Calculated properties

[r2SCAN meta-GGA] CaRhPtAl5 (Imm2): colour parameter L* = 79, colour parameter a* = 2, CIELAB b* = 2, CIELAB chroma C* = 3
[r2SCAN meta-GGA] In8Ag3Ba3 (Immm): nearest-neighbour Ag–In distance = 2.86 Å, nearest-neighbour Ba–In distance = 3.56 Å
[r2SCAN meta-GGA] Ga4Pd2RuY (R-3m): bulk modulus B = 118 GPa
[r2SCAN meta-GGA] BeIr3Ce2 (R-3m): Bader volume averaged over Ce sites = 17.3 Å³, Bader volume averaged over Ir sites = 21.6 Å³, Bader volume averaged over Be sites = 2.8 Å³